compound & case & functional & remark & result \\
\hline
amorphous Al2O3 with 7.2 OH per nm² & C atom (bonded to H, O and 2 C; one of 4 alike) of intact adsorbed Hf(OiPr)4, coverage 0.45 per nm² & HSE06 ΔSCF on r2SCAN+rVV10 geometries & not checked against measurements; one small patch, and a learned potential made the glass; the surface is metastable, as it has a lower form & core-level C 1s binding-energy shift (relative to C bonded to H, O and 2 C in gaseous Hf(OiPr)4) -0.81 eV \\
α-cristobalite SiO$_2$(101) surface with 4.9 single silanol groups per nm² & C atom (bonded to 3 H and C; one of 9 alike) of intact adsorbed Ga(tBu)3, coverage 0.61 per nm² & HSE06 ΔSCF on r2SCAN+rVV10 geometries & not checked against measurements & core-level C 1s binding-energy shift (relative to C bonded to 3 H and C in gaseous Ga(tBu)3, a mean over 9 such atoms) -0.67 eV \\
hydroxylated monoclinic HfO$_2$ ($\bar{1}$11) facet with 2.3 terminal OH and 2.3 μ-OH groups per nm² & C atom (in C12H15HfO; bonded to 3 H and C; one of 2 alike) of the adsorbed product of the step O-Hf(MeCp)2(OMe)* + H2O → O-Hf(MeCp)2(OH)* + MeOH (earlier: Hf(MeCp)2Me(OMe) binds at O-H and loses Me as CH4), coverage 0.76 per nm² & HSE06 ΔSCF on r2SCAN+rVV10 geometries & not checked against measurements; the product may have lower forms & core-level C 1s binding-energy shift (relative to C bonded to 3 H and C in gaseous Hf(MeCp)2Me(OMe)) -0.13 eV \\
nitrided SiO2 on the polar faces of 4H-SiC & C atom (bonded to 4 Si at 1.94 to 1.96 Å; 1.2 Å from the defect's centre; 0.6 Å into the 4H-SiC from the interface at the C face (000-1) of 4H-SiC) at an O vacancy (charge 0; 0.6 Å into the amorphous SiO2 from the interface at the C face (000-1) of 4H-SiC) in a stack & HSE06 ΔSCF & atoms' shifts narrowly missed their lab check; one small model of the interface; a lower structure may be missing & core-level C 1s binding-energy shift (relative to the same atom without the defect) -1.27 eV \\